Simulation summary

| Crystal | Case | Functional | Result |
|---|---|---|---|
| Cd-substituted ZnO in the zinc blende structure, with a Cd cation site fraction of 4.17% | zero pressure, one Zn$_{46}$Cd$_2$O$_{48}$ SQS | r2SCAN+rVV10 | mean Zn charge state from Bader partitioning, positive for electron loss 1.28 e; mean Cd charge state from Bader partitioning, positive for electron loss 1.20 e; mean O charge state from Bader partitioning, positive for electron loss -1.28 e |
| (Zn, Mo) co-doped monoclinic ZrO$_2$ (P21/c) with 3.12% Zn and 3.12% Mo on the cation sites | zero pressure, one Zr$_{30}$ZnMoO$_{64}$ SQS | r2SCAN+rVV10 | mean Zn charge state from Bader partitioning, positive for electron loss 1.42 e; mean Zr charge state from Bader partitioning, positive for electron loss 2.68 e; mean Mo charge state from Bader partitioning, positive for electron loss 2.84 e; mean O charge state from Bader partitioning, positive for electron loss -1.32 e |
| layered hexagonal (held flat) ZnO with Mg on 50% of the cation sites | clamped to the wurtzite phase's (0001) plane at +2% biaxial strain, one quasi-random Zn24Mg24O48 cell | r2SCAN+rVV10 | mean Zn charge state from Bader partitioning, positive for electron loss 1.29 e; mean Mg charge state from Bader partitioning, positive for electron loss 1.74 e; mean O charge state from Bader partitioning, positive for electron loss -1.51 e |
| wurtzite-phase ZnO with an uncompensated oxygen vacancy concentration of 2.08% of O sites | Zn$_{48}$O$_{47}$ cell at its equilibrium lattice parameters | r2SCAN+rVV10 | mean Zn charge state from Bader partitioning, positive for electron loss 1.26 e; mean O charge state from Bader partitioning, positive for electron loss -1.29 e |
| planar-constrained hexagonal h-ZnO with 33.3% of the cations replaced by Sr | zero pressure, one Zn$_{32}$Sr$_{16}$O$_{48}$ SQS | r2SCAN+rVV10 | mean Zn charge state from Bader partitioning, positive for electron loss 1.25 e; mean Sr charge state from Bader partitioning, positive for electron loss 1.54 e; mean O charge state from Bader partitioning, positive for electron loss -1.35 e |
| lithium- and yttrium-codoped wurtzite ZnO, with 16.7% and 16.7% of cation sites occupied, respectively | zero pressure, one Zn$_{32}$Li$_8$Y$_8$O$_{48}$ SQS | r2SCAN+rVV10 | mean Zn charge state from Bader partitioning, positive for electron loss 1.27 e; mean Li charge state from Bader partitioning, positive for electron loss 0.89 e; mean Y charge state from Bader partitioning, positive for electron loss 2.16 e; mean O charge state from Bader partitioning, positive for electron loss -1.35 e |
| lithium- and boron-codoped wurtzite ZnO, with 4.17% and 4.17% of cation sites occupied, respectively | zero pressure, one Zn$_{44}$Li$_2$B$_2$O$_{48}$ SQS | r2SCAN+rVV10 | mean Zn charge state from Bader partitioning, positive for electron loss 1.29 e; mean Li charge state from Bader partitioning, positive for electron loss 0.89 e; mean B charge state from Bader partitioning, positive for electron loss 2.42 e; mean O charge state from Bader partitioning, positive for electron loss -1.32 e |
| lithium- and boron-codoped wurtzite ZnO, with 8.33% and 8.33% of cation sites occupied, respectively | zero pressure, one Zn$_{40}$Li$_4$B$_4$O$_{48}$ SQS | r2SCAN+rVV10 | mean Zn charge state from Bader partitioning, positive for electron loss 1.29 e; mean Li charge state from Bader partitioning, positive for electron loss 0.89 e; mean B charge state from Bader partitioning, positive for electron loss 2.41 e; mean O charge state from Bader partitioning, positive for electron loss -1.35 e |